Compound, Symmetry, Functional, Remark, K0 [GPa]
Fe3CoNi, Cmcm, PET-OMat-S (machine-learned potential), -, 166
ScVB4, "P6/mmm, hexagonal", PET-OMAD-S (machine-learned potential), -, 216
TiAgNiAl, F-43m, MACE-MPA-0 (machine-learned potential), -, 135
NbIrSi, "F-43m, cubic", optB88-vdW, -, 202
Sn3Ge8Pb, "P3m1, trigonal", PBEsol, -, 54
LiHfIrSi, "F-43m, cubic", PBEsol, -, 176
WMoRu3Ag3, "Amm2, orthorhombic", PBEsol, -, 204
TaWMoC3, "R3, rhombohedral", PBEsol, -, 361
BaCu2In, "Pmma, orthorhombic", SevenNet-l3i5 (machine-learned potential), -, 40
ZrCuIn, "F-43m, cubic", LDA, -, 122
NaRbAu2, "P4/mmm, tetragonal", PET-OMAD-S (machine-learned potential), -, 22
Sr2Ga3Al, "Cm, monoclinic", PET-MAD-S 1.6 (machine-learned potential), -, 40
HgZn2Te3, "P3m1, trigonal", PBEsol, -, 47
CuAgBr2Cl2, C2, r2SCAN+D3(BJ), not the ground state; doubtful, 19
MgCdSnS3, "P3m1, trigonal", PET-OMat-S (machine-learned potential), -, 64
CsGeSb, "P3m1, trigonal", PBEsol, -, 28
Mg2Zn3SSe4, "R3m, rhombohedral", PBEsol, -, 59
NbTiRuC, "P-6m2, hexagonal", PBEsol, -, 239
Ir6Cu3Mg2Zn, "Cmm2, orthorhombic", PET-OMAD-S (machine-learned potential), -, 174
In6P3AsSb2, P3m1, PBEsol, -, 54
YSc2Ga2N5, "R-3m, rhombohedral", PBEsol, -, 204
ZrTa3Zn2, Fmm2, PET-OMat-S (machine-learned potential), -, 154
Ta4CuGa, "I422, tetragonal", MACE-MPA-0 (machine-learned potential), -, 184
Rb3YI6, "R-3, rhombohedral", LDA, -, 14